DFT results

| Compound | Symmetry | Case | Method | Result |
|---|---|---|---|---|
| (110) BaMnAu₂ surface | P4/mmm, tetragonal | 7.3-Å-thick slab | DFT (PBEsol) | mean nearest-neighbour (NN) spacing 2.839 Å; vertical distance between the film's topmost and bottommost nuclei 6.009 Å; shortest interatomic distance 2.651 Å |
| FeCo2 | I4/mmm | (001) surface, 15.9 Å film | DFT (PBEsol) | mean nearest-neighbour (NN) spacing 2.441 Å; vertical distance between the film's topmost and bottommost nuclei 14.11 Å; shortest interatomic distance 2.415 Å |
| PbF2 | Fm-3m | (111) surface, 3.4 Å film | DFT (PBEsol) | mean nearest-neighbour (NN) spacing 2.537 Å; vertical distance between the film's topmost and bottommost nuclei 1.608 Å; shortest interatomic distance 2.537 Å |
| Al₄PAs₂Sb | - | (112̄0)-oriented film, film thickness ~8 Å, plane indexed on the ordered lattice, Bi replacing the outermost Sb atoms | DFT (PBE) | mean nearest-neighbour (NN) spacing 2.452 Å; distance between the outermost atomic planes 7.615 Å; minimum distance d_min from a substitution site to any atom in the rest of the slab 2.725 Å |
| (001) CrGeTe₂ surface | Pnnm, orthorhombic | 8.2-Å-thick slab | DFT (PBE) | mean nearest-neighbour (NN) spacing 2.755 Å; vertical distance between the film's topmost and bottommost nuclei 6.577 Å; shortest interatomic distance 2.733 Å |
| (112̄0) C₂Si surface | P3m1, trigonal | 5.9-Å-thick slab | DFT (r2SCAN) | mean nearest-neighbour (NN) spacing 1.614 Å; vertical distance between the film's topmost and bottommost nuclei 4.901 Å; shortest interatomic distance 1.397 Å |
| (001) FeSi-type RuSi surface | - | 7.1-Å-thick slab | DFT (PBE) | mean nearest-neighbour (NN) spacing 2.426 Å; vertical distance between the film's topmost and bottommost nuclei 5.484 Å; shortest interatomic distance 2.416 Å |
| TaNb₃S₈ | - | free-standing 2D crystal | DFT (r2SCAN) | mean nearest-neighbour (NN) spacing 2.463 Å; distance between the outermost atomic planes 3.200 Å; lattice constant a 6.704 Å; mean bond length at the Ta site for 6-fold coordination 2.469 Å; mean bond length at the Nb site for 6-fold coordination 2.483 Å |
| HfWC | P3m1 | (11-20) surface, 7.7 Å film | DFT (PBEsol) | mean nearest-neighbour (NN) spacing 2.100 Å; vertical distance between the film's topmost and bottommost nuclei 6.284 Å; shortest interatomic distance 1.991 Å |
| GeBi₂Te₄ | R3̄m, rhombohedral | free-standing 2D crystal, 1-layer | rev-vdW-DF2 | mean nearest-neighbour (NN) spacing 3.039 Å; distance between the outermost atomic planes 11.08 Å; lattice constant a 4.336 Å |
| (001) rock-salt HfC surface | Fm3̄m, cubic | 11.6-Å-thick slab | DFT (PBE) | mean nearest-neighbour (NN) spacing 2.277 Å; vertical distance between the film's topmost and bottommost nuclei 9.314 Å; shortest interatomic distance 2.223 Å |
| L11 PtCu | R-3m | (10-10) surface, 4.7 Å film | DFT (PBE) | mean nearest-neighbour (NN) spacing 2.557 Å; vertical distance between the film's topmost and bottommost nuclei 3.768 Å; shortest interatomic distance 2.505 Å |
| (100) GeSc₂SeTe₃ surface | Imm2, orthorhombic | 5.7-Å-thick slab | DFT (PBEsol) | mean nearest-neighbour (NN) spacing 2.665 Å; vertical distance between the film's topmost and bottommost nuclei 3.834 Å; shortest interatomic distance 2.513 Å |
| Ga2NAs | R3m | (11-20) surface, 5.4 Å film | DFT (PBEsol) | mean nearest-neighbour (NN) spacing 2.043 Å; vertical distance between the film's topmost and bottommost nuclei 4.534 Å; shortest interatomic distance 1.872 Å |
| (100) TiVO₄ surface | Cmmm, orthorhombic | 6.4-Å-thick slab | DFT (LDA) | mean nearest-neighbour (NN) spacing 1.802 Å; vertical distance between the film's topmost and bottommost nuclei 5.993 Å; shortest interatomic distance 1.711 Å |
| (100) CuZnAl₄ surface | I422, tetragonal | 9.3-Å-thick slab | DFT (PBE) | mean nearest-neighbour (NN) spacing 2.523 Å; vertical distance between the film's topmost and bottommost nuclei 7.365 Å; shortest interatomic distance 2.463 Å |